Calculated properties

With r2SCAN+rVV10, we obtain for monoclinic CeRbS2Cl (P21/m, no. 11) an energy of formation of -2.0 eV per atom. With r2SCAN+rVV10, we obtain for monoclinic MnZr4Te8 (manganese zirconium telluride) (C2/m, no. 12) an energy of formation of -1.0 eV per atom. Calculations on orthorhombic ScNi5Ge2 (scandium nickel germanide) (Immm, no. 71) with DFT (r2SCAN) yield an energy of formation of -0.4 eV per atom. Calculations on monoclinic Ni3SbP4O16 (Pm, no. 6) with r2SCAN+U yield an energy of formation of -1.9 eV per atom. With DFT (r2SCAN), we obtain for orthorhombic intermetallic Ca2AuZn (Amm2, no. 38) an energy of formation of -0.6 eV per atom. Calculations on orthorhombic La2Cu5Si3 (lanthanum copper silicide) (Ibam, no. 72) with DFT (r2SCAN) yield an energy of formation of -0.5 eV per atom. Calculations on monoclinic CaEu2B2O6 (C2/m, no. 12) with DFT (r2SCAN) yield an energy of formation of -3.1 eV per atom. With r2SCAN+rVV10, we obtain for triclinic C14H20ClIrN2S (P-1, no. 2) an energy of formation of -0.1 eV per atom. With r2SCAN+rVV10, we obtain for NaRe2O2Cl6 (Immm) an energy of formation of -1.4 eV per atom. Calculations on orthorhombic intermetallic LaPd4Cu (Cmmm, no. 65) with DFT (r2SCAN) yield an energy of formation of -0.6 eV per atom. With r2SCAN+rVV10, we obtain for orthorhombic SrIn4Se7 (strontium indium selenide) (Pmn21, no. 31) an energy of formation of -0.9 eV per atom. With r2SCAN+rVV10, we obtain for NH4MgBr3 (P63) an energy of formation of -1.0 eV per atom. With DFT (r2SCAN), we obtain for triclinic Cu3ZnGe (copper zinc germanide) (P-1, no. 2) an energy of formation of 0.0 eV per atom. Calculations on triclinic C12H10Cl2N2Zn (P-1, no. 2) with r2SCAN+rVV10 yield an energy of formation of -0.2 eV per atom. With DFT (r2SCAN), we obtain for orthorhombic CuGe3As4 (Pmn21, no. 31) an energy of formation of 0.0 eV per atom. Calculations on rhombohedral intermetallic ZrRu4Ga3 (R-3m, no. 166) with DFT (r2SCAN) yield an energy of formation of -0.5 eV per atom.